Simulation summary

At the DFT-PBEsol level, Ti diffusion along the Σ9 (221)[1-10] symmetric tilt grain boundary in fcc Ir (remark: the same calculation in r2SCAN missed its lab check) shows an energy of the substitutional Ti above the most stable state of Ti there of 0.00 eV, an energy of the pair of substitutional Ti and a vacancy on Ir sites above the most stable state of Ti there of 1.55 eV and an energy of the Ti interstitial or interstitialcy above the most stable state of Ti there of 2.96 eV.
At the PBEsol on r2SCAN+rVV10 geometries level, a shorted capacitor of wurtzite Al0.67Sc0.33N (0001) between Ti-ended TiN(111) electrodes (8 cation planes thick, ordered alloy with zigzag chains of the rarer cation, rock-salt TiN strained to fit the film, single domain, with In in place of all the outermost cations at its top interface, polarized toward the top interface) (remark: not checked against measurements; the electrode is strained by up to 5.6%; an interface reacted) shows an out-of-plane electric field in the film (negative if it opposes the polarization) of 3.0 MV/cm.
At the optB88-vdW//rev-vdW-DF2 level, the reaction MoH2Cp2* → MoH2(cyclo[CCHCHCHCH])(Cp)* + H* on Mo(110) precovered with 10.3 CO per nm² (surface cell area 1.75 nm²) (remark: the same calculation in rev-vdW-DF2 missed its lab check on clean surfaces' barriers; the barrier may be far too high, as the path may not begin at the reactant's lowest pose) shows an energy of the transition state less that on the clean surface, both relative to the gas of 2.68 eV.
At the r2SCAN+rVV10 level, a freestanding (100)-oriented film of GeO2 in the α-PbO2 structure (Pbcn, 6 cation layers thick) (indexing cell 4.3 Å × 5.3 Å × 4.8 Å, HF uptake of 1 per 25 Å² per side) (remark: not checked against measurements) shows a spacing between cation layers 1 and 2 (counted from the surface, mean of both faces) of 2.141 Å, a spacing between cation layers 2 and 3 (counted from the surface, mean of both faces) of 2.148 Å and a spacing between cation layers 3 and 4 (counted from the surface, mean of both faces) of 2.155 Å.
At the PBEsol on r2SCAN geometries level, interstitial Ag in amorphous TaC (seeded in the largest open-volume sites and relaxed, site-averaged) (remark: the same calculation in r2SCAN missed its lab check; a learned potential made the glass; other atoms move most in some hops; an estimate, as the glass settled further at some sites; the glass settled further at some sites; some hops don't start from their lowest state; single hops understate the barrier to diffusion) shows a solution energy at the easiest hop's saddle (against bulk Ag) of 2.31 eV.
At the DFT (LDA) level, polar orthorhombic (Pca21) ZrO2 with In on 6.25% of the cation sites and compensating vacancies on 1.56% of the O sites (polar-phase (001) in-plane lattice, ε∥ = +2%, this phase in its lowest-energy epitaxial orientation, single quasirandom Zr30In2O63 supercell) (remark: not checked against measurements) shows a shortest edge of the pseudocubic cell of 4.957 Å, a middle edge of the pseudocubic cell of 5.125 Å and a longest edge of the pseudocubic cell of 5.316 Å.
According to HSE06 ΔSCF on r2SCAN+rVV10 geometries, a surface Hf atom (bonded to 5 O and F, and to O of the adsorbate; 3.3 Å below the adsorbate-free surface's top heavy atom) beside intact adsorbed hexafluoroacetylacetone (enol) on amorphous HfO2 with a surface fluorine density of 6.7 nm⁻² (coverage = 0.84/nm2) (remark: its lab check passed, but had no case like this; one small patch, and a learned potential made the glass; the surface is metastable, as it has a lower form; its calibration, in a metal, may not carry over; a bond of the surface opens; less sure for a transition metal in a compound) has a core-level Hf 4f7/2 binding energy (from the vacuum level of the adsorbate-free surface, calibrated to one measured line) of 22.43 eV.
According to r2SCAN molecular dynamics, the recoil ejection of Ga from the surface of reconstructed clean β-Ga2O3(010) (1.37 nm² cell at 0 K, Ga with 4 Ga-O bonds to the surface lying 0.29 Å below the highest atom, kick at 50° from the outward normal and a random open azimuth) (remark: not checked against measurements; it probably has to squeeze past another atom; a weaker kick sends it skimming sideways, and might free it in the end) has a threshold recoil energy of 20.3 eV and a ratio of the threshold recoil energy to the frozen-atom removal energy of 1.81.